| Crystal | Symmetry | Case | Functional | Remark | Substitution energy E_sub [eV] |
|---|---|---|---|---|---|
| In4Ga3P6As | R3m | silicon substitutional on phosphorus (Si(P)) (site 1 of 6), 1 out of 18 | GGA-PBEsol | doubtful: it relaxed to a cell whose proportions differ from the given one's by over 8% | 1.26 |